Computed values

[PBEsol] Sc3CuGa2AlGe2 in Amm2: bulk modulus = 98 GPa
[PET-OMAD-S (machine-learned potential)] BiVY2O8 in I-4m2, tetragonal: bulk modulus = 122 GPa
[PBEsol] Pt2Zr2Sr in I4/mmm, tetragonal: bulk modulus = 108 GPa
[HSE06] Al5Cu in Pmmm, orthorhombic: bulk modulus = 90 GPa